Simulation summary

anatase titanium(IV) oxide, Bi_Ti center, charge state -1 by DFT (r2SCAN) (remark: such values missed their lab check, which had only other elements) → initial-state Ti 2p binding-energy shift from the perfect crystal (mean over 4 atoms 3.2 Å from the defect's centre) -0.31 eV, initial-state Ti 2p binding-energy shift from the perfect crystal (mean over 4 atoms 3.9 Å from the defect's centre) -0.27 eV